Computed values

KLiFeCl₄ in P2₁ was studied in r2SCAN+U+rVV10, where its d_NN(Fe–Cl) equals 2.38 Å, its d_NN(Li–Cl) equals 2.46 Å and its d_NN(K–Cl) equals 3.04 Å.
Within r2SCAN+rVV10, C₈H₈N₂O₂ in P1̄ is found to have a d_NN(C–H) of 1.08 Å, a d_NN(O–N) of 1.24 Å, a closest N–N contact distance of 1.34 Å and a closest C–C contact distance of 1.38 Å.
Within r2SCAN meta-GGA, Sr₂In₇Sn in P4̄m2 is found to have a closest In–In contact distance of 2.78 Å, a d_NN(In–Sn) of 2.96 Å and a d_NN(Sr–In) of 3.80 Å.
W₈Mn in I4/mmm was studied in r2SCAN meta-GGA, where its d_NN(W–Mn) equals 2.71 Å and its closest W–W contact distance equals 2.71 Å.
KMnThS₃ in Cmcm was studied in r2SCAN+rVV10, where its d_NN(Mn–S) equals 2.37 Å, its d_NN(Th–S) equals 2.81 Å and its d_NN(K–S) equals 3.21 Å.
Within r2SCAN+U, Cr3B7O13I in F-43c is found to have a d_NN(B–O) of 1.44 Å, a d_NN(Cr–O) of 2.08 Å and a d_NN(Cr–I) of 3.05 Å.
Within r2SCAN meta-GGA, CaIrAl₆ in P4/mmm is found to have a d_NN(Ir–Al) of 2.52 Å, a closest Al–Al contact distance of 2.53 Å and a d_NN(Ca–Al) of 3.24 Å.
Within r2SCAN+rVV10, C₂₈H₂₀N₂ in P1̄ is found to have a d_NN(C–H) of 1.08 Å, a closest C–C contact distance of 1.34 Å and a d_NN(C–N) of 1.34 Å.
Within r2SCAN meta-GGA, BaPdSn in P2₁/c is found to have a d_NN(Pd–Sn) of 2.65 Å and a d_NN(Ba–Pd) of 3.07 Å.
Within r2SCAN meta-GGA, Tl₂F₅ in C2/c is found to have a d_NN(Tl–F) of 2.24 Å.
HfNi₉Ga₂ in P4/mmm was studied in r2SCAN meta-GGA, where its d_NN(Ni–Ga) equals 2.49 Å, its closest Ni–Ni contact distance equals 2.49 Å and its d_NN(Hf–Ni) equals 2.55 Å.
Ta₃V₂Mo in Cmmm was studied in r2SCAN meta-GGA, where its d_NN(Ta–Mo) equals 2.74 Å and its d_NN(Ta–V) equals 2.75 Å.
CsLa₂CuTeS₃ in Cmcm was studied in r2SCAN+rVV10, where its d_NN(Cu–S) equals 2.34 Å, its d_NN(La–S) equals 2.77 Å, its d_NN(La–Te) equals 3.24 Å and its d_NN(Cs–S) equals 3.61 Å.
Within r2SCAN+rVV10, PaSeCl₂ in P2₁/m is found to have a d_NN(Pa–Cl) of 2.53 Å and a d_NN(Pa–Se) of 2.86 Å.
Within r2SCAN meta-GGA, W2Cr3B4 in P21/c is found to have a closest B–B contact distance of 1.83 Å, a d_NN(Cr–B) of 2.12 Å and a d_NN(W–B) of 2.29 Å.
ScPtZn₄ in Pmma was studied in r2SCAN meta-GGA, where its d_NN(Pt–Zn) equals 2.46 Å, its closest Zn–Zn contact distance equals 2.57 Å and its d_NN(Sc–Pt) equals 2.64 Å.